{"compound": "Fr2KYBr6", "space_group": "Fm-3m", "method": "LDA+SOC", "incompressibility [GPa]": 20}
{"compound": "La3AlS", "space_group": "Pm-3m", "method": "MACE-MPA-0 (machine-learned potential)", "incompressibility [GPa]": 51}